Calculated properties

formula, symmetry, system, method, remark, result
Ti_Al at the IrAl(110)/α-quartz SiO₂(0001) coincidence interface with O-terminated SiO₂, -, "substitutional on Al (0.8 Å from the interface plane, one solute per 1.27 nm²), 10:6 commensurate cells, misorientation 0°, SiO₂ strains 1.4% and -0.6%", r2SCAN, "not checked against measurements; an idealized interface, with no sites tried inside the SiO2; the partner has distorted; the host has moments that may be an artifact", "solute segregation energy, referenced to a substitutional site in bulk IrAl (negative values favour segregation) -0.76 eV"
Ru(0001) with no preadsorbed species, -, "band of the C-O stretch of CO bonded to Ni and Ru (2 modes per cell) at the reacting site after the step Ni(CO)4 → Ni(CO)3* + CO*, slab model with a cell area of 1.0 nm²", rev-vdW-DF2, such values missed their lab check in r2SCAN+rVV10; the product may have lower forms, harmonic freq. (intensity-weighted avg.) 1858 cm⁻¹
VSi₂, P6₂22, "bound N–vacancy pair, with the vacancy on the V site,, nearest neighbors of N: 4 Si", r2SCAN+rVV10 on rescaled r2SCAN geometries, not checked against measurements, "ZPE-uncorrected E_bind(N_i–vacancy) with attraction taken as positive 0.77 eV; zero-point-corrected vacancy binding energy E_bind of interstitial N (ZPE from r2SCAN, positive when binding is favorable) 0.80 eV"
monoclinic HfO2, P21/c, "S on O's site next to interstitial F, charge 0, spin 1/2, on the O site with 3 Hf at a mean 2.08 Å, about C1 symmetry, nucleus: S with 3 O at 2.24 to 2.53 Å, 4 Hf at 2.45 to 2.64 Å and 1 F at 2.54 Å, part of the defect and with the most spin", HSE06, this charge is never the stable one, ³³S nuclear quadrupole coupling constant -29.8 MHz; quadrupolar asymmetry parameter ηQ 0.10; net spin within the atom's Voronoi cell 0.519 electrons; integrated s spin density inside the atomic PAW sphere 0.013 electrons; spin-up minus spin-down p occupation in the atom's PAW sphere 0.359 electrons; d-orbital spin population in the atom's PAW sphere 0.005 electrons
amorphous In-Zn-O with In:Zn = 1:2, -, "O atom (bonded to 1 In and 3 Zn; 2.87 Å from the defect) at an O vacancy holding one H (charge +1; as H on metal; the missing O was bonded to 3 In and 2 Zn; nearest metals Zn at 1.9 Å, In at 2.1 Å, In at 2.5 Å, In at 2.7 Å and Zn at 2.7 Å)", HSE06 on r2SCAN geometries, such values missed their lab check; a learned potential made the glass, C_Q (e²qQ/h) of ¹⁷O 2.05 MHz
wurtzite GaN, P6₃mc, "chlorine interstitial defect, defect charge of +1", HSE06, -, nearest-neighbor Cl–N distance 1.66 Å; nearest-neighbor Cl–Ga distance 2.19 Å; distance between Cl and its 2nd closest neighboring Ga atom 2.32 Å; distance between Cl and its 2nd closest neighboring N atom 2.35 Å
amorphous Ga-Zn-O with Ga:Zn = 1:1, -, "H atom (of a hydroxyl; nearest O at 0.968 and 2.36 Å; its O has Ga at 1.83 Å (which has 4 O), Ga at 2.04 Å (5 O)) at an O vacancy holding two H (charge +2; as one H on metal and a hydroxyl; the missing O was bonded to 2 Ga and 1 Zn; nearest metals Ga at 1.7 Å, Ga at 1.9 Å, Zn at 2.3 Å, Zn at 2.7 Å and Ga at 3.4 Å)", HSE06 on r2SCAN geometries, "such values missed their lab check, which had only other elements; a learned potential made the glass", quadrupolar coupling C_Q(²H) 0.291 MHz; ηQ 0.08
SiI₂CH₃* → CH₃* + SiI₂* on Si-terminated Mo₅Si₃(110), -, -, rev-vdW-DF2, -, "C-Si separation at the saddle point for the dissociating bond 2.20 Å; imaginary frequency of the transition state (magnitude, rigid slab) 272 cm⁻¹; Q_ads^TS (Bader, net) -0.43 e; change in forward activation energy on including zero-point energy -0.05 eV"